First-principles data

We ran HSE12 on Bi2WO6 (Aea2) and found that its theoretical maximum bandgap in the neighbourhood of the Fermi energy is 3.889 eV and its theoretical E_LUMO − E_HOMO is 3.889 eV.